DFT results

Within GGA-PBEsol, the band of the antisymmetric Si-H stretch of SiH2 bonded to two Ge (one mode per cell) at the reacting site after the step SiH2(g) → SiH2* (at the two atoms of one dimer (bare Ge and bare Ge)) on pristine Si(001)(2×1) (2.4 nm² cell) (remark: the product may have lower forms) is found to have an average length of the stretching bonds of 1.498 Å.
The band of the symmetric N-C stretch of CH3 bonded to N (mixed with the rock of CH3 bonded to N; one mode per cell) at the reacting site after the step O-H* + SiMe2(NMe2)2 → O-SiMe2(NMe2)* + HNMe2 on low-cristobalite SiO$_{2}$(101) (single-silanol coverage: 4.9 nm⁻²) (1.6 nm² cell) was studied in rev-vdW-DF2 (remark: the product may have lower forms), where its average length of the stretching bonds equals 1.475 Å.